First-principles data

Within r2SCAN, magnesium on the lithium site in tetragonal LiBGeO4 [I-4] (doped at 1 in 8, biaxially strained by -1.2% in the (001) plane) is found to have a substitutional energy of 2.1 eV. B substituting for C in NbC [I4/mmm] (under +1.6% of biaxial strain in the (001) plane, 1 in 16) was studied in LAK (remark: doubtful: it includes the strain energy of another functional's geometry), where its substitutional energy equals 0.0 eV. Zinc on the gallium site in trigonal Al3Ga3As3SbP2 [P31m] (1 of 9 replaced) was studied in r2SCAN (remark: doubtful), where its substitutional energy equals 0.8 eV. Within PBE+D3(BJ), arsenic on the selenium site (site 1 of 4) in trigonal PtSnS2Se2 [P3m1] (1 of 12 replaced) is found to have a substitutional energy of 0.7 eV. Within PBEsol, carbon on the nitrogen site in wurtzite AlN (1 of 18 replaced) is found to have a substitutional energy of 5.1 eV. Within r2SCAN, germanium on the gallium site (site 2 of 4) in monoclinic Al2Ga4As5N [Pm] (1 of 8 replaced) is found to have a substitutional energy of 1.2 eV. Ag substituting for Zn (next to 3 Se and 1 Te) in Zn2SeTe [P3m1] (1 in 18) was studied in PBEsol, where its substitutional energy equals 1.2 eV. Al substituting for Zn in LaZnPO [P4/nmm] (under -2.4% of biaxial strain in the (001) plane (on the ordered crystal's own axes), 1 in 8) was studied in SevenNet-l3i5 (machine-learned potential), where its substitutional energy equals -0.1 eV. Within r2SCAN, La substituting for Ba in Ba3Ac [P63/mmc] (1 in 18) is found to have a substitutional energy of 0.2 eV. Within PET-OMat-S+D3(BJ) (machine-learned potential), germanium on the indium site (site 1 of 2) in rhombohedral InSe (1 of 14 replaced) is found to have a substitutional energy of 1.0 eV. Within SevenNet-l3i5 (machine-learned potential), substitutional tin in fcc Co (1 of 27 replaced) is found to have a substitutional energy of 0.5 eV. Within PBEsol, barium on the potassium site in rhombohedral Pd2KO3 [R-3m] (1 of 8 replaced) is found to have a substitutional energy of -1.7 eV. Arsenic on the sulfur site in monoclinic ZrHf2S2Se4 [Cm] (1 of 6 replaced) was studied in r2SCAN+D3(BJ), where its substitutional energy equals 2.7 eV. Within optB88-vdW, W substituting for Zr in AlZr [P-6m2] (1 in 18) (remark: doubtful: it includes the strain energy of another functional's geometry) is found to have a substitutional energy of 0.7 eV. Substitutional antimony in rhombohedral C [R-3m] (doped at 1 in 32, biaxially strained by +0.5% in the (111) plane) was studied in PBEsol, where its substitutional energy equals 15.0 eV. Calcium on the potassium site in tetragonal ordered Cs0.5K0.5HF2 [I422] (1 of 4 replaced) was studied in PBEsol, where its substitutional energy equals 0.8 eV.